Calculated properties

rev-vdW-DF2 gives an ordered monolayer of the alcohol C8H18O (R-OH → RO* + ½ H2, R = octyl) on bare Co(0001) (5.44 molecules per nm², 2 per cell) (remark: not checked against measurements; uncertain by about 0.2 μB) a FM slab spin moment difference, coated minus uncoated of 0.0 μB per molecule.